Calculated properties

Task: estimate the r²SCAN result for SnGe11 (C222).
Answer: average DOS within approximately ±0.4 eV of the Fermi level 0.027 states/eV per atom

Task: estimate the HSE result for GaBi2S4I (C2/m).
Answer: theoretical Eg 2.12 eV